DFT results

## La2FeNiO6 [R-3, #148]
DFT (PBEsol) results
ΔH_f: -2.4 eV/atom

## CuYS2 [Pnma, #62]
DFT (PBEsol) results
ΔH_f: -1.4 eV/atom